Simulation summary

| Compound | Space group | Theory | Computed onset above band gap [eV] | Onset of direct absorption at 10 per μm [eV] | Direct absorption at 589 nm [per μm] | Efficiency of an ideal solar cell 0.5 μm thick by direct absorption [%] |
|---|---|---|---|---|---|---|
| CaEu2V2O8 | R-3m | r²SCAN shifted to the HSE06 gap | 0.06 | 1.75 | 45 | 25.3 |
| Ag3VSeS3 | R3m | r²SCAN+rVV10 shifted to the HSE06 gap | 0.41 | 2.36 | 1.1 | 16.1 |